First-principles data

orthorhombic CrGe2Si2W (space group Amm2), +2% isotropic strain within the (100) plane by PW91 → computed band-gap energy 0.00 eV
trigonal CrNiSe2 (space group P-3m1), at a pressure of 7.5 GPa by DFT (PBEsol) → volume change -5.932 %
HfO2, sheet, +2.4% biaxial strain in its plane by HSEsol → computed band-gap energy 6.29 eV
Al4P3N (space group P-43m) by GFN1-xTB (tight binding) → Hill shear modulus 36.79 GPa, E_Hill 94.60 GPa, C11 107.7 GPa, C12 56.49 GPa, C44 46.92 GPa, polycrystalline Poisson's ratio ν (Hill average) 0.286